First-principles data

compound & symmetry & system & theory & remark & result \\
\hline
potassium gold sulfide K$_{3}$AuS$_{2}$ & #155 & - & PBEsol & - & hole mass (harmonic mean over directions) 2.205 m_e \\
InAl6P7 & R3m & +1% uniaxial strain along [11-20] & r2SCAN & - & hole mass (harmonic mean over directions) 0.429 m_e; energy relative to the unstrained cell 0.838 meV/atom; uniaxial stress, positive in tension 1.271 GPa \\
ruthenocene (C$_{10}$H$_{10}$Ru) & - & +4.5% shear deformation between [100] and [001] & optB88-vdW & - & hole mass (harmonic mean over directions) 5.726 m_e \\
Ba$_{3}$SrGe$_{2}$O$_{6}$ & #164 & +2% (10$\bar{1}$0) biaxial strain, out-of-plane dimension fixed & PBEsol & - & hole mass (harmonic mean over directions) 0.972 m_e; energy relative to the unstrained cell 6.434 meV/atom; mean in-plane stress, positive in tension 2.653 GPa \\
Cd7S5SeTe & R3m & - & r2SCAN & doubtful: the gap is so narrow that the bands may be inverted & hole mass (harmonic mean over directions) 0.309 m_e \\
Ge$_{6}$SSe$_{3}$Te$_{2}$ & #156 & (0001) in-plane biaxial strain of +2% & HSE06 & doubtful & hole mass (harmonic mean over directions) 0.162 m_e \\
WMo2S6 & - & sheet, +3% biaxial strain in its plane & rev-vdW-DF2 & - & hole mass (harmonic mean over directions) 1.925 m_e \\
hafnium tin sulfide HfSnS$_{4}$ & #164 & with the lattice vectors of HfTiS$_{4}$ & rVV10 & doubtful & hole mass (harmonic mean over directions) 1.239 m_e \\
In4Al2PAs5 & P3m1 & - & r2SCAN & - & hole mass (harmonic mean over directions) 0.175 m_e; shear modulus (Hill average) 33.47 GPa; Young's modulus (Hill average) 85.67 GPa; elastic constant C11 112.7 GPa; elastic constant C12 45.64 GPa \\
RbFeO$_{6}$I & #149 & - & r2SCAN & doubtful & hole mass (harmonic mean over directions) 3.610 m_e \\
CrFCl$_{2}$ & #71 & (001) in-plane biaxial strain of +1% & SCAN & - & hole mass (harmonic mean over directions) 1.923 m_e; largest spin moment on one atom 2.880 μB \\
BaSrZrTiO$_{6}$ & #216 & +1.5% [001] uniaxial strain & r2SCAN & doubtful & hole mass (harmonic mean over directions) 1.266 m_e \\
tin mercury zinc sulfide SnHgZn$_{2}$S$_{4}$ & #121 & (001) in-plane biaxial strain of -2% & PBEsol & - & hole mass (harmonic mean over directions) 1.440 m_e; energy relative to the unstrained cell 3.175 meV/atom; mean in-plane stress, positive in tension -1.043 GPa \\
Lu$_{2}$SeO$_{5}$ & #39 & with the lattice vectors of Bi$_{2}$SeO$_{5}$ & r2SCAN+D3(BJ) & doubtful & hole mass (harmonic mean over directions) 2.763 m_e \\
MgCd3SSe3 & P3m1 & -1.5% biaxial strain in the (0001) plane & vdW-DF3-opt1 & - & hole mass (harmonic mean over directions) 0.264 m_e \\
double perovskite Cs$_{2}$NaYbCl$_{6}$ & - & (001) in-plane biaxial strain of -1.2% & r2SCAN & doubtful & hole mass (harmonic mean over directions) 1.714 m_e \\
Zn2HfZrN4 & P2/m & - & LDA+U & doubtful & hole mass (harmonic mean over directions) 0.639 m_e \\
CSe2 & P42/mnm & at 3 GPa & optB86b-vdW & doubtful & hole mass (harmonic mean over directions) 0.563 m_e \\
Mg$_{3}$ZnN$_{2}$O & #123 & - & TM & doubtful: the gap is so narrow that the bands may be inverted & hole mass (harmonic mean over directions) 1.193 m_e \\
CClN & #107 & P = 4.5 GPa & rVV10 & - & hole mass (harmonic mean over directions) 1.137 m_e \\
C6H11NS5 & P1 & - & LDA & doubtful & hole mass (harmonic mean over directions) 3.244 m_e \\
C16F8I2 & P21/c & at 2 GPa & r2SCAN+D3(BJ)-ATM & - & hole mass (harmonic mean over directions) 2.709 m_e \\
Cs$_{2}$Li$_{4}$Ac$_{2}$BiSb$_{3}$ & #8 & - & r2SCAN & - & hole mass (harmonic mean over directions) 0.304 m_e \\
BaAlBO$_{3}$F$_{2}$ & #176 & P = 12 GPa & HSE06 & doubtful: two programs disagree under PBEsol & hole mass (harmonic mean over directions) 3.377 m_e \\